Nb2TiSe6 [C2/m]; r2SCAN+D3(BJ); volume: 22.4 Å³/atom
β-V2O5 [P2_1/m], +2% biaxial strain in the (001) plane; r2SCAN+D3(BJ); longest distance from V to its first shell of neighbours: 1.886 Å; strain normal to the (001) plane: -2.135 %